According to PBEsol, Si: silicon with 4 Si added, in charge state +2, structure f3dde6 has an energy from the start of -0.58 eV. At the PBEsol level, HfO2: monoclinic HfO2 with 3 H added, in charge state +1, structure 3cee5e shows an energy from the start of -0.58 eV.